DFT results

- ordered RbAlSe0.5S1.5 (#1): HSE12s (remark: doubtful: it includes the strain energy of another functional's geometry) ΔH_mix relative to RbAlS2 (C2/c) and RbAlSe2 (C2/c) 1.357 meV per atom